First-principles data

1. monoclinic HfO2 (#14), C(O)–S(O) complex: HSE06 (remark: C_O–S_O(+4) may not be converged; a level of C_O–S_O may be missing) metastable transition level (+5/+4) above E_v 1.63 eV, metastable transition level (+5/+4) below E_c 4.06 eV, metastable transition level (+4/+3) above E_v 2.86 eV, metastable transition level (+4/+3) below E_c 2.83 eV